DFT results

orthorhombic AlLiK₂P₂ (#72) by DFT-r2SCAN -> formation energy -0.79 eV/atom
AlSiP (R3m) by DFT-r2SCAN -> formation energy -0.44 eV/atom
trigonal PtBiSbO₆ (#163) by DFT-r2SCAN -> formation energy -1.21 eV/atom
orthorhombic Hg₃Te₂S (#36) by r²SCAN+rVV10 -> formation energy -0.16 eV/atom
rhombohedral Ba₂NCl (#166) by r²SCAN+rVV10 -> formation energy -1.66 eV/atom
orthorhombic CrSc₂TeO₈ (#65) by DFT-r2SCAN -> formation energy -2.49 eV/atom
tetragonal MoTl₂Cl₆ (#139) by r²SCAN+U+rVV10 -> formation energy -1.20 eV/atom
benitoite-type TiBaSi₃O₉ by DFT-r2SCAN -> formation energy -3.20 eV/atom
MgCd2O3 (Cc) by DFT-r2SCAN -> formation energy -1.72 eV/atom
SrGa2As2 (P2/m) by DFT-r2SCAN -> formation energy -0.79 eV/atom
perovskite TmLaO₃ by DFT-r2SCAN -> formation energy -3.85 eV/atom
monoclinic BeNd₂BaO₅ (#14) by DFT-r2SCAN -> formation energy -3.35 eV/atom
NbOI3 (C2) by r²SCAN+rVV10 -> formation energy -1.21 eV/atom
orthorhombic Cu₂Ba₃O₅ (#71) by DFT-r2SCAN -> formation energy -2.03 eV/atom
CrB-type ScSi by DFT-r2SCAN -> formation energy -0.87 eV/atom
BiMgO3 (P21/c) by DFT-r2SCAN -> formation energy -1.74 eV/atom